First-principles data

cubic intermetallic MgSr (No. 221) | DFT (PBEsol) | calculated band gap: 0.00 eV
trigonal Na2AgCoCl6 (sodium silver cobalt chloride) (No. 164) | r2SCAN meta-GGA (remark: doubtful) | hole mass (harmonic mean over directions): 2.749 m_e
tetragonal AgBaOH (No. 129) | DFT (PBEsol) | formation energy: -1.18 eV per atom
trigonal dimanganese nitride (No. 162), moments aligned ↑↑↓ | HSE06 hybrid DFT (remark: doubtful: it includes the strain energy of another functional's geometry) | energy relative to the parallel start: -228.0 meV per Mn atom
YNbSe4 (I41/a) | HSE06 hybrid DFT | volume: 26.2 Å³ per atom
rhombohedral PbTl2Se2O8 (No. 166) | r2SCAN meta-GGA | bulk modulus: 37 GPa
rhombohedral In6MoO12 (indium molybdenum oxide) (No. 148) | MS1 | calculated band gap: 2.44 eV
hexagonal RbLuTe2 (rubidium lutetium telluride) (No. 194) | CAM-B3LYP+SOC | bulk modulus: 30 GPa